r2SCAN predicts that an O vacancy near the interface of amorphous Hf0.5Zr0.5O2 on amorphous SiO2 (0.3 Å into the amorphous Hf0.5Zr0.5O2 from interface 1) (remark: one site in one model; shallow levels aren't counted; a lower structure may be missing) has a stable charge state at the VBM of amorphous Hf$_{0.5}$Zr$_{0.5}$O$_{2}$ of 2 e and a q(E$_{F}$ = E$_{CBM}$), a-Hf$_{0.5}$Zr$_{0.5}$O$_{2}$ of 0.00 e.